DFT results

crystal; system; functional; shortest Ru–C distance around Ru (×4) [Å]; longitudinal force constant Φ_L(Ru–C) for the 4 C atoms nearest to Ru [eV/Å²]
zincblende SiC; ruthenium replacing silicon (RuSi), zero net charge; DFT-r2SCAN; 1.99; 10.3